Q: What does r²SCAN give for RbNbO3 in P4mm?
A: The mass per unit volume is 4.64 g/cm³, the E_compound − E_competing phases is 19 meV/atom and the cohesive energy Ec is 5.85 eV atom⁻¹.

Q: What does r2SCAN+U give for CrF4 in I4_1?
A: The mass per unit volume is 3.04 g/cm³ and the E_compound − E_competing phases is 53 meV/atom.
In experiments on CrF4 (amorphous), the density is 2.89 g/cm³.

Q: What does r2SCAN+rVV10 give for NaCuTe in F-43m?
A: The computed Eg is 1.05 eV.

Q: What does r²SCAN give for Ti5GaSb2 in I4/mcm?
A: The atomic volume is 17.6 Å^3/atom.

Q: What does r²SCAN give for Ca2AlCl7 in C2?
A: The atomic volume is 28.1 Å^3/atom.

Task: estimate the r²SCAN result for Sr2Pt4Si in I-4.
Answer: formation energy -0.79 eV atom⁻¹

Task: estimate the r2SCAN+rVV10 result for AgYSe2 in P-3m1.
Answer: atomic volume 23.7 Å^3/atom

Q: What does r²SCAN give for Ta2VO4 in Pnnm?
A: The maximum magnetic moment on an individual atom is 2.16 Bohr magnetons, the magnetic polarization J is 0.00 T and the energy change from FM to the most stable non-FM ordering is -169 meV per magnetic atom.